Q: What does r2SCAN meta-GGA give for Cs2Au2Cd3 in C2/m?
A: The cesium 5p occupation number per atom is 6.0, the centroid of the occupied Cs 5p PDOS (E_F = 0) is -10.45 eV, the gold 5d occupation number per atom is 9.9, the centroid of the occupied Au 5d PDOS (E_F = 0) is -4.39 eV, the cadmium 4d occupation number per atom is 10 and the centroid of the occupied Cd 4d PDOS (E_F = 0) is -9.22 eV.

Q: What does r2SCAN meta-GGA give for Pt2NbGa in P63/mmc?
A: The platinum 5d occupation number per atom is 8.8, the centroid of the occupied Pt 5d PDOS (E_F = 0) is -4.66 eV, the niobium 4d occupation number per atom is 4.1, the centroid of the occupied Nb 4d PDOS (E_F = 0) is -3.30 eV, the gallium 4s occupation number per atom is 1.2 and the centroid of the occupied Ga 4s PDOS (E_F = 0) is -8.02 eV.